[PBE] cinnabar-type cadmium(II) telluride (P3_121), biaxially strained by -0.75% in the (0001) plane: energy difference ΔE with respect to the unstrained lattice = 0.686 meV atom⁻¹, average in-plane stress (σ_xx + σ_yy)/2 (tensile > 0) = -0.404 GPa